Simulation summary

[PET-OMat-S (machine-learned potential)] InAlAsSb [Cm, No. 8], neutral V_In defect (next to 4 As), supercell size: 32 atoms, reference: pure elements: ΔEf = 3.02 eV
[revTPSS] W₂Si [I4/mcm, No. 140], neutral V_Si defect, 24 atoms per supercell: density of states within about 0.4 eV of the Fermi energy = 0.631 states/eV per atom